DFT results

GaAl3O6 (gallium aluminum oxide) (Pm), neutral interstitial gallium (Ga(i)), cell size N_atoms = 30
functional: WC
remark: doubtful: the moment doesn't fit the electron count, so bands are partly filled on this k-mesh
total spin magnetic moment of the cell: 0.851 μ_B
largest local magnetic moment (spin contribution): 0.225 μ_B

Ga3Al2N5 (gallium aluminum nitride) (I-4m2), lead-for-gallium substitution (PbGa) (site 2 of 2), 1 of 15 replaced
functional: DFT (PBE)
substitution energy E_sub: 4.25 eV

wurtzite gallium phosphide (P6_3mc), (10-10) surface, 9.9 Å thick
functional: PET-OMat-S (machine-learned potential)
surface energy σ: 0.64 J/m2
measured: GaP (F-43m): surface energy = 2 J/m² (single crystal, (111) face, indentation bend fracture)

Ba3EuO4 (barium europium oxide) (Pm-3m)
functional: hybrid DFT (HSE06)
largest local magnetic moment (spin contribution): 6.854 μ_B

2H-SnS2 (P-3m1), sheet, 4 layers
functional: HSE03
ionisation energy: 7.10 eV
measured: SnS2 (P-3m1): ionisation energy = 6.44 eV (single crystal, 300 K, slight surface contamination, possible band bending, XPS)

W4S3O5 (Cm), 2D sheet, 1 monolayer
functional: PBE+D3(BJ)
electron effective mass m*: 0.39 m_e

h-MgO (P63/mmc), neutral Mg vacancy, 32-atom cell, Mg-rich
functional: PET-OMat-S (machine-learned potential)
formation enthalpy: 8.07 eV

Na2SrV4O12 (sodium strontium vanadium oxide) (P4/nbm)
functional: HSEsol
theoretical electronic band gap: 4.43 eV

fluorite-type platinum dialuminide (Fm-3m), (111) surface, 10.2 Å thick
functional: DFT (PBEsol)
surface energy σ: 1.31 J/m2

TiNb2MoN4 (titanium niobium molybdenum nitride) (P-6m2)
functional: DFT (r2SCAN)
lattice parameter a: 2.893 Å
unit-cell edge length c: 11.42 Å

Fe2CoPt (Immm), (010) surface, 6.4 Å film
functional: PET-OMat-S (machine-learned potential)
surface energy σ: 1.90 J/m2

MnAlGe, (100) film, about 8 Å thick
functional: DFT (PBEsol)
work function Φ: 4.64 eV

Cu2O (cuprous oxide) (Cmme), neutral lithium interstitial (Li(i)), biaxial ε_∥ = +2.4% on (110), 24 atoms/cell
functional: DFT (PBE)
greatest distance moved by any host atom: 0.405 Å

TaP (I41md)
functional: r²SCAN+D3(BJ)
elastic stiffness constant C44: 125.7 GPa
Hill-averaged Poisson ratio: 0.244
longitudinal wave velocity of the polycrystalline aggregate: 5.971 km/s
transverse sound velocity v_t of the polycrystalline aggregate: 3.477 km/s
Θ_D (elastic): 460.4 K

ZrSSe (P3m1), 2D sheet, 2-layer
functional: PET-OMAD-S+D3(BJ) (machine-learned potential)
cleavage energy E_cl: 0.75 J/m2

GaAlN2 (P3m1), (11-20) surface, 6.3 Å film
functional: HSE06@PBE
electron affinity χ: 3.32 eV